Task: estimate the MACE-MPA-0 (machine-learned potential) result for a neutral missing In atom (next to 3 Ag, 3 Au and 6 In) in Au3Ag7In2 (P3m1, #156) (supercell size: 48 atoms, reference: pure elements).
Answer: E_f -0.18 eV

Q: What does MACE-MPA-0 (machine-learned potential) give for PdPt2Sb2 (R-3m)?
A: The V/N is 20.3 Å³/atom.